{"compound": "Y6Al2C", "space_group": "Fm-3m", "method": "HSEsol", "remark": "doubtful: the average over energy may be far from the value at the Fermi level itself, and can even change the other way", "mean density of states in a window of roughly ±0.2 eV centred on EF [states/eV per atom]": 0.574}